crystal & functional & γ_int [J m⁻²] \\
\hline
ScAl3/AlGaN2(0001) Schottky junction & r²SCAN & 1.04 \\
Ag3Sb on 4H-SiC(0001) & r²SCAN & 1.84 \\
Hf3Si2/c-BN(001) Schottky junction & r²SCAN & 3.12 \\
ZrSi/Ga2AsP(001) Schottky junction & r²SCAN & 0.66 \\
TiSi/Si(100) Schottky junction, with interfacial Pt & r²SCAN & 1.09 \\
Ta3B4 on AlGaN2(10-10) & r²SCAN & 2.45 \\
Ga/CdTe(001) Schottky junction & r²SCAN & 0.40 \\
MoSi2/CdS(0001) Schottky junction & r²SCAN & 1.40 \\